First-principles data

According to PBE0-1/3, Zn4P2BrCl (space group I-4, No. 82) has an energy of mixing from Zn2PBr and Zn2PCl in the I-42d structure of 2.751 meV/atom.